First-principles data

## reaction Hf(CH3O)(MeCp)2(NH)* → Hf(CH3O)(MeCp)2N* + H* on Hf/N-terminated HfN(100)
harmonic transition-state theory on optB88-vdW//rev-vdW-DF2 results
remark: the same calculation in rev-vdW-DF2 missed its lab check on barriers
log10 of the forward rate constant in s⁻¹ (200 °C): -1.7
log10 of the forward rate constant in s⁻¹ (300 °C): 0.7
log10 of the forward rate constant in s⁻¹ (400 °C): 2.5
log10 of the backward rate constant in s⁻¹ (300 °C, per site at unit coverages): -1.9

## gas-phase reaction Ca(dmap)2 + H2O → Ca(OH)(dmap) + Hdmap, dmap: 1-dimethylamino-2-propoxo
ωB97M-V//PBE0-D3(BJ) results
remark: not checked against measurements
Gibbs energy of reaction at 500 K and 1 bar: 21 kJ/mol
Gibbs energy of reaction at 700 K and 1 bar: 10 kJ/mol

## a bilayer of GaSe-type In2SeTe (Se-In-In-Te from the bottom) on GaSe-type In2SeTe (Te-In-In-Se from the bottom) in AbbA BaaB stacking, sites lettered from the bottom, anions in capitals
r²SCAN+rVV10 results
remark: not checked against measurements
computed band gap: 1.29 eV

## hafnium interstitial in amorphous HfO2, net charge +4, Fermi energy at midgap, cell average over ground-state sites
r²SCAN+rVV10 on r²SCAN geometries results
remark: not checked against measurements; a learned potential made the glass; the glass settled further in some cells
solution energy (against bulk Hf): -4.78 eV
solution energy (against a free Hf atom): -11.47 eV

## bare m-HfO2(001) surface, surface Hf atom (bonded to 5 O, and to 3 F of the adsorbate; 1.1 Å below the adsorbate-free surface's top heavy atom) beside intact adsorbed WF6, at a coverage of 0.95/nm²
r²SCAN ΔSCF on r²SCAN+rVV10 geometries results
remark: its lab check passed, but had no case like this; the surface is metastable, as it has a lower form; its calibration, in a metal, may not carry over; at best metastable, as a reacted form is lower; a bond of the surface opens; less sure for a transition metal in a compound
core-level Hf 4f7/2 binding energy (from the vacuum level of the adsorbate-free surface, calibrated to one measured line): 22.71 eV

## Re in P63/mmc, free-standing 0.46 nm diameter [0001] nanowire, 5 atoms per repeat
RPBE on rescaled r²SCAN geometries results
remark: this method missed its lab check on elements' work functions; the relaxation wasn't fully converged
work function: 4.05 eV

## hexagonal La2O3 in P-3m1, Al on La's site next to Hf on La's site, charge -1, atom: Hf with 5 O at 2.04 to 2.34 Å and 1 Al at 3.14 Å, part of the defect
r2SCAN results
Bader charge of Hf (ground state): 1.88 e

## tetragonal phase of ZrO2 (space group P42/nmc) with Al substituting 12.5% of cation sites, charge-compensating vacancies on 3.12% of O sites, and the dopants grouped together on neighbouring sites, relaxed lattice, Zr28Al4O62 simulation cell
r²SCAN+rVV10 results
remark: this method missed its lab check
energy relative to the polar Pca21 phase: -9.8 meV per formula unit

## RhCl3(ads) → RhCl2(ads) + Cl(ads) on Rh(111) at a NH precoverage of 7.9 nm⁻², in-plane cell area 1.01 nm²
rev-vdW-DF2 results
remark: this method missed its lab check on clean surfaces' barriers; the layer rearranges into a higher form than its reference, and a lower one may exist
activation barrier from the adsorbed reactant: 0.34 eV
energy of the transition state relative to the gas-phase reactant: -3.46 eV

## amorphous SiO2 of ordinary density, built by bond switching, reaction Si-O + HCl → Si-Cl + H-O of one molecule with one Si-O bond, at one 1.62 Å bond picked for a low transition state, with the attacked Si bonded to 4 O, and the leaving O to 2 Si at an angle of 122° to the bond
r²SCAN on r²SCAN+rVV10 geometries results
remark: barely checked against measurements; the glass is a bond-switching model; probably about 0.2 eV too low, to judge by coupled cluster on molecules; the attacked bond doesn't fully break
transition-state energy (relative to the free gas and the empty glass): 0.77 eV
activation barrier (from the molecule's lowest state beside the bond): 0.60 eV

## interstitial oxygen near the interface between amorphous Al2O3 and the underlying amorphous InGaZnO4, d = 0.9 Å from interface 2 into a-Al2O3, bonding: 2 O (q = +2), 3 Al (q = -2)
TASK results
remark: one site in one model; one charge is only metastable; the glass itself may hold the carrier; its depth differs with its charge; the same calculation in HSE06 missed its lab check
transition level above valence band of amorphous InGaZnO4 (+2/+1): -0.92 eV

## w-AlN with 6.25% O on the anion sublattice and 2.08% compensating vacancies on the cation sublattice, (0001) film at +2% biaxial strain, Al47N45O3 cell, uniform polarization reversal through the layered hexagonal structure
HSE06 on r²SCAN+rVV10 geometries results
computed band gap (at the transition state): 4.94 eV

## β-silicon nitride, (Hf_Si–C_Si) defect complex, spin state with total moment 1 μB for defect charge +1 and 0 μB for defect charge 0, metastable form of the defect at charge 0
HISS + one-dimensional multiphonon theory with HSE06 coupling results
remark: such values missed their lab check badly, and real capture can be far faster
direct multiphonon capture cross-section at 300 K (hole capture at charge 0): 2.3e-15 cm²

## amorphous InGaZnO4 surface with OH at an areal density of 6.9 nm⁻², surface Ga atom (bonded to 4 O; 4.7 Å below the adsorbate-free surface's top heavy atom) beside the adsorbed product of the step O-H* + O-AlCl2* → (O)2AlCl* + HCl (earlier: AlCl3 monomer binds at O-H and loses Cl as HCl), at a coverage of 0.86/nm²
PBEsol ΔSCF on r²SCAN+rVV10 geometries results
remark: its lab check passed, but had no case like this; one small patch, and a learned potential made the glass; the surface is metastable, as it has a lower form; the product may have lower forms
core-level Ga 2p3/2 binding-energy shift (relative to the substrate's own line): -0.16 eV

## AbBcBbA BcCaCcB-stacked bilayer MoSi2N4 with parallel layer orientation, biaxial strain of -2%, stacking sequence read from the bottom up, capital letters denote anions
rev-vdW-DF2 with spin-orbit coupling results
remark: not checked against measurements
mean electrostatic potential at the upper layer's atoms minus the lower's: 104.8 mV

## gallium zinc oxide (amorphous, 1 Ga per 5 Zn), O atom (bonded to 4 Zn; to 5 Zn without the defect; 3.16 Å from the defect) at an O vacancy (charge +2; the missing O was bonded to 1 Ga and 2 Zn; nearest metals Ga at 2.4 Å, Zn at 2.7 Å, Zn at 2.7 Å, Zn at 2.7 Å and Zn at 2.8 Å)
r2SCAN results
remark: not checked against measurements; a learned potential made the glass; without the cell's charged background, about 0.2 eV higher per unit of positive charge; with the core hole its sign may differ
initial-state O 1s binding-energy shift (relative to its element's mean in the defect-free film): -0.39 eV
initial-state O 1s binding-energy shift (relative to the same atom without the defect): 0.10 eV